Calculated properties

DD-r2SCANH with spin-orbit coupling run on potassium tetraperoxoniobate (K₃Nb(O₂)₄) in I-42m finished: minimum direct energy gap less the fundamental gap with the dielectric-dependent hybrid DD-r²SCANH = 0.16 eV
DD-r2SCANH with spin-orbit coupling run on La₃SbO₇ in Cmcm finished: minimum direct energy gap less the fundamental gap with the dielectric-dependent hybrid DD-r²SCANH = 0.33 eV
DD-r2SCANH with spin-orbit coupling run on NaCaAs in F-43m finished: minimum direct energy gap less the fundamental gap with the dielectric-dependent hybrid DD-r²SCANH = 0.03 eV
DD-r2SCANH with spin-orbit coupling run on HgBrF in Pmmn finished: minimum direct energy gap less the fundamental gap with the dielectric-dependent hybrid DD-r²SCANH = 0.18 eV
DD-r2SCANH with spin-orbit coupling run on AlRhO3 in P63/mmc finished: minimum direct energy gap less the fundamental gap with the dielectric-dependent hybrid DD-r²SCANH = 0.11 eV
DD-r2SCANH with spin-orbit coupling run on NaCaSb in F-43m finished: minimum direct energy gap less the fundamental gap with the dielectric-dependent hybrid DD-r²SCANH = 0.35 eV
DD-r2SCANH with spin-orbit coupling run on chalcopyrite cadmium silicon arsenide in I-42d finished: minimum direct energy gap less the fundamental gap with the dielectric-dependent hybrid DD-r²SCANH = 0.00 eV
DD-r2SCANH with spin-orbit coupling run on Nb₂NClF₆ in Pma2 finished: minimum direct energy gap less the fundamental gap with the dielectric-dependent hybrid DD-r²SCANH = 0.01 eV
DD-r2SCANH with spin-orbit coupling run on In₂AsSeBr in Pmn2₁ finished: minimum direct energy gap less the fundamental gap with the dielectric-dependent hybrid DD-r²SCANH = 0.00 eV
DD-r2SCANH with spin-orbit coupling run on CsWO2(AsO4) in Fddd finished: minimum direct energy gap less the fundamental gap with the dielectric-dependent hybrid DD-r²SCANH = 0.03 eV
DD-r2SCANH run on TiPN₃ in Cc finished: minimum direct energy gap less the fundamental gap with the dielectric-dependent hybrid DD-r²SCANH = 0.04 eV
DD-r2SCANH with spin-orbit coupling run on BaCuBr₃ in Cc finished: minimum direct energy gap less the fundamental gap with the dielectric-dependent hybrid DD-r²SCANH = 0.00 eV
DD-r2SCANH with spin-orbit coupling run on Ba₂Pb₂Al₂O₇ in P-3m1 finished: minimum direct energy gap less the fundamental gap with the dielectric-dependent hybrid DD-r²SCANH = 0.39 eV
DD-r2SCANH with spin-orbit coupling run on cubic strontium stannate finished: minimum direct energy gap less the fundamental gap with the dielectric-dependent hybrid DD-r²SCANH = 0.80 eV
DD-r2SCANH with spin-orbit coupling run on Ba₃B₂Se₆ in R-3c finished: minimum direct energy gap less the fundamental gap with the dielectric-dependent hybrid DD-r²SCANH = 0.07 eV
DD-r2SCANH run on calcium chlorite (Ca(ClO₂)₂) in C2/m finished: minimum direct energy gap less the fundamental gap with the dielectric-dependent hybrid DD-r²SCANH = 0.07 eV
DD-r2SCANH with spin-orbit coupling run on CsKHfCl₆ in F-43m finished: minimum direct energy gap less the fundamental gap with the dielectric-dependent hybrid DD-r²SCANH = 0.00 eV
DD-r2SCANH with spin-orbit coupling run on LiLuS₂ in R-3m finished: minimum direct energy gap less the fundamental gap with the dielectric-dependent hybrid DD-r²SCANH = 1.25 eV
DD-r2SCANH with spin-orbit coupling run on Ba₄BN₃H₂ in R-3m finished: minimum direct energy gap less the fundamental gap with the dielectric-dependent hybrid DD-r²SCANH = 0.00 eV
DD-r2SCANH with spin-orbit coupling run on Cs₂PoO₃ in P2₁/c finished: minimum direct energy gap less the fundamental gap with the dielectric-dependent hybrid DD-r²SCANH = 0.00 eV
DD-r2SCANH with spin-orbit coupling run on mercury gallium selenide (HgGa₂Se₄) in I-42m finished: minimum direct energy gap less the fundamental gap with the dielectric-dependent hybrid DD-r²SCANH = 0.00 eV
DD-r2SCANH with spin-orbit coupling run on Na2PtS2 in C2/m finished: minimum direct energy gap less the fundamental gap with the dielectric-dependent hybrid DD-r²SCANH = 0.70 eV
DD-r2SCANH with spin-orbit coupling run on PbCuScS₃ in Cmcm finished: minimum direct energy gap less the fundamental gap with the dielectric-dependent hybrid DD-r²SCANH = 0.50 eV
DD-r2SCANH run on titanium dioxide-II in Pbcn finished: minimum direct energy gap less the fundamental gap with the dielectric-dependent hybrid DD-r²SCANH = 0.04 eV